Simulation summary

crystal, space group, system, experiment, theory, remark, result
BaFeCoAs2, I-4m2, "(100) surface, 3.9 Å slab", -, optB86b-vdW, doubtful, density of states within about 0.2 eV of the Fermi level 1.632 states/eV per atom
Cd3SeTe2, P3m1, "substitutional Cl on the Se site (site 1 of 2), 1-in-6 replacement", -, DFT-PBE, doubtful: it includes the strain energy of another functional's geometry, substitution energy 0.2 eV
InAlO3, R3c, "(11-20) surface, 7.7 Å film", -, DFT-PBEsol, -, electron affinity 4.8 eV
M-YTaO4, C2/c, -, -, DFT-PBE, -, mean distance from Ta to its 4 nearest neighbours 1.919 Å
In2Ga3AlN6, P3m1, -, -, PET-OMat-S (machine-learned potential), -, formation energy -0.4 eV/atom
chalcopyrite CdGeAs2, -, -, -, MACE-MPA-0 (machine-learned potential), -, volume 26 Å³/atom
monoclinic HfO2, P21/c, "(001) surface, 7.9 Å film", "bulk HfO2 (monoclinic, P21/c): band gap = 5.7 eV", HSE06@PBE, -, theoretical band gap 6.1 eV
Au3In2Sb, C2/m, "(010) surface, 7.9 Å slab", -, DFT-PBEsol, doubtful, density of states within about 0.2 eV of the Fermi level 0.452 states/eV per atom
NbReS3Te, P3m1, "substitutional P on the Te site, 1-in-4 replacement", -, PBE+D3(BJ), -, lattice constant a 3.265 Å; lattice constant c 12.07 Å; mean distance from the doped site to its 3 nearest neighbours 2.411 Å; change in volume per atom -0.949 %
TaNb2C3, Immm, "(010) surface, 4.4 Å slab", -, DFT (r2SCAN), -, theoretical band gap 0.0 eV
tetradymite-type Bi2Te2Se, -, "isolated sheet, 1L", -, r2SCAN+D3(BJ), -, mean electron effective mass 0.11 m_e
LuAlO3, R3c, -, -, mBJ, -, theoretical band gap 7.3 eV
HgGeSb2, R3m, "(11-20) surface, 4.5 Å slab", -, DFT (r2SCAN), -, ionization energy 5.0 eV
D0a MoNi3, -, "(100) surface, 4.1 Å slab", -, EAM (force field), -, surface energy 1.6 J/m2
FeSbO4, Cmmm, "substitutional F on the O site (next to 1 Fe and 2 Sb), 1-in-16 replacement", -, DFT (r2SCAN), -, lattice constant a 6.417 Å; lattice constant b 6.752 Å; lattice constant c 3.128 Å; mean distance from the doped site to its 3 nearest neighbours 2.169 Å; change in volume per atom 1.711 %
Bi3Sb3Se3TeS5, -, sheet, -, hybrid DFT (HSE06), doubtful, ionization energy 5.9 eV
PdTe2, Pa-3, "(001) surface, 6.6 Å slab", -, DFT-PBE, -, surface energy 0.2 J/m2
ordered Ga0.25Al0.75As, Pm, "substitutional Ge on the Al site (site 1 of 6), 8.33% Ge doping", -, DFT-PBE, -, lattice constant a 7.049 Å; lattice constant b 4.079 Å; lattice constant c 13.47 Å; mean distance from the doped site to its 4 nearest neighbours 2.541 Å; change in volume per atom 1.032 %
MnPtSb, F-43m, "(110) surface, 8.8 Å film", -, DFT-PBE, -, surface energy 1.0 J/m2
Ti3Sn2Sb2, C2/m, "(001) surface, 5.4 Å slab", -, DFT-PBEsol, -, mean distance to the nearest neighbour 2.741 Å; distance between the film's outermost nuclei 3.584 Å; shortest distance between two atoms 2.731 Å
rock-salt AgCl, Fm-3m, "(001) surface, 16.6 Å slab", AgCl (Fm-3m): electron affinity = 3 eV, DFT-PBEsol, -, electron affinity 4.7 eV
Sn2GeSiO8, C2/m, "neutral Ge on the Sn site, supercell size: 36 atoms, reference: pure elements", -, DFT (r2SCAN), -, formation energy 0.0 eV
Cu2ZnSnSe2S2, P1, -, -, PET-OMAD-S+D3(BJ) (machine-learned potential), -, formation energy -0.4 eV/atom
Rh2Bi, Fm-3m, "substitutional Pb on the Bi site, 1-in-8 replacement", -, LDA (VWN), -, density of states within about 0.4 eV of the Fermi level 0.591 states/eV per atom
WMoSTe3, P3m1, "substitutional As on the Te site (site 1 of 3), 1-in-12 replacement", -, MACE-MPA-0 (machine-learned potential), doubtful: it includes the strain energy of another functional's geometry, substitution energy 0.4 eV
3C-SiC, -, -, "shear modulus = 186 GPa (β), Young's modulus = 460 GPa (β, single crystal, nanoindentation), C11 = 399 GPa (3C, Brillouin spectroscopy), C12 = 142 GPa (β, single crystal, 298 K), C44 = 256 GPa (cubic), Poisson's ratio = 0.14 (3C (β))", DFT (LDA), -, shear modulus (Hill average) 189.3 GPa; Young's modulus (Hill average) 444.5 GPa; elastic constant C11 397.6 GPa; elastic constant C12 142.4 GPa; elastic constant C44 246.5 GPa; Poisson's ratio (Hill average) 0.174
Ga8AlInAs10, P-4, -, -, PET-OMat-S (machine-learned potential), -, bulk modulus 58 GPa
VTi3Si4, Pmmm, -, -, DFT-PBEsol, -, density of states within about 0.4 eV of the Fermi level 0.644 states/eV per atom
HfZrGe2O8, I-4, "Sb substituting for Ge (site 2 of 2), 1 in 4", -, PET-OMat-S (machine-learned potential), -, substitution energy 2.4 eV
PtAgCuIn, Pmmm, "substitutional Zn on the Pt site, 25% Zn doping", -, DFT-PBEsol, doubtful: it relaxed to a cell whose proportions differ from the given one's by over 8%, density of states within about 0.4 eV of the Fermi level 0.331 states/eV per atom
BaTiSe2H2, Pmm2, "substitutional P on the Se site (6-fold site), 1-in-8 replacement", -, DFT-PBE, doubtful, net spin moment of the cell 0.999 μB
Al2In2BP5, Cm, -, -, DFT-PBE, -, hole mass (harmonic mean over directions) 0.259 m_e